Simulation summary

crystal & symmetry & system & theory & remark & result \\
\hline
monoclinic HfO$_2$ & - & Ba-Li pair ($\mathrm{Ba_{Hf}}$–$\mathrm{Li_{i}}$), charge 0, spin 1/2, about C1 symmetry, nucleus: O with 3 Hf at 2.04 to 2.12 Å, 2.63 Å from the atom with the most spin & r²SCAN on HSE06 geometries & this charge is never the stable one; in a test radical the isotropic part was over 25% off the all-electron value & isotropic part of the ¹⁷O hyperfine tensor -8.79 MHz; anisotropic ¹⁷O hyperfine coupling constant b (A∥ = a + 2b) -5.58 MHz \\
alpha-Al2O3 & R-3c & interstitial Au, charge 0, spin 1/2, about C1 symmetry, nucleus: O with 3 Al at 1.82 to 1.99 Å and 1 Au at 2.13 Å, 2.13 Å from the atom with the most spin & HSE06 hybrid DFT & this charge is never the stable one & isotropic part of the ¹⁷O hyperfine tensor -110 MHz; anisotropic ¹⁷O hyperfine coupling constant b (A∥ = a + 2b) -23.0 MHz; ¹⁷O quadrupole coupling constant 2.69 MHz; η 0.38; Voronoi spin population of the atom 0.131 electrons; integrated s spin density inside the atomic PAW sphere 0.013 electrons \\